Simulation summary

r2SCAN+rVV10 run on Y_W+V_S defect complex in free-standing 2H-WS2 single layer (remark: a further charge may be stable) finished: most stable charge with Fermi level in mid gap = -1 e
hybrid DFT (HSE06) run on B_S defect in a free-standing 2H-MoS2 monolayer finished: most stable charge with Fermi level in mid gap = -1 e, highest stable charge = 0.00 e, lowest stable charge = -1 e
rev-vdW-DF2 run on O_ad on free-standing ML InSe finished: most stable charge with Fermi level in mid gap = 0.00 e
dielectric-dependent range-separated hybrid r2SCAN run on Re substituting for Hf in free-standing monolayer 1T-HfS2 (remark: a charge is only barely stable) finished: most stable charge with Fermi level in mid gap = 0.00 e, highest stable charge = 2 e, lowest stable charge = -2 e